Simulation summary

Calculations on PtNiSi2 (No. 11) with r2SCAN yield a mean bond length at the Pt site for 10-fold coordination of 2.622 Å.